Formula & Space group & Theory & Calculated band gap E$_g$ [eV] \\
\hline
Hf3Ti5Si8 & Pmm2 & WC & 0.0 \\